| Crystal | System | Method | Result |
|---|---|---|---|
| aminated monoclinic HfO2(001), with 3.8 bridging NH2 and 3.8 bridging OH per nm² | reaction N-H* + AlMe3 → N-AlMe2* + CH4 (first ligand exchange), 1.06 nm² cell | r2SCAN+rVV10 | saddle-point distance R(H···C) of the bond formed in the reaction 1.26 angstrom; saddle-point distance R(Al···N) of the bond formed in the reaction 2.99 angstrom; saddle-point distance R(N···H) of the bond broken in the reaction 1.53 angstrom; saddle-point distance R(Al···C) of the bond broken in the reaction 2.23 angstrom; transition-state ν_imag (lower bound) 690 cm⁻¹ |
| (0001) surface of β-Si3N4 covered with NH2 (6.0 nm⁻²) and NH (6.0 nm⁻²) | reaction N-H* + SiMe4 → N-SiMe3* + CH4 (first ligand exchange), 1.50 nm² cell | r2SCAN+rVV10 | saddle-point distance R(H···C) of the bond formed in the reaction 1.66 angstrom; saddle-point distance R(Si···N) of the bond formed in the reaction 1.88 angstrom; saddle-point distance R(N···H) of the bond broken in the reaction 1.13 angstrom; saddle-point distance R(Si···C) of the bond broken in the reaction 2.42 angstrom; transition-state ν_imag (lower bound) 631 cm⁻¹ |